DFT results

Calculations on the point defect Nb_C in 4H-SiC [P6₃mc] (4H polytype, quasi-cubic (k) C site, charge +2, 1 unpaired electron, Nb relaxed off the site) with PBEsol (partly with r²SCAN force constants) + T-matrix (remark: not checked against measurements; the defect's scattering is probably a little low; a charged defect's resonance can depend on the cell's size; leaves out scattering by the defect's spin or reorientation; from a small supercell, whose images affect the defect strongly) yield a f_res,min from the phonon scattering phase shifts, sharp or broad resonance of 4.2 THz.